GaN (P6_3/mmc, no. 194)
functional: HSE06+D3(BJ)
computed smallest direct gap: 2.570 eV
observed: GaN (2H, P63mc): band gap 3.4 eV

wurtzite SeZn (P6_3mc, no. 186)
functional: mBJ
computed smallest direct gap: 2.703 eV
observed: band gap 2.83 eV (wurtzite)